Crystal, System, Functional, Enthalpy of mixing from the two-dimensional end members In3Se2S and Al3Se2S of the same structure type [meV per atom]
AlIn2Se2S, freestanding sheet, PET-OMAD-S (machine-learned potential), -3.897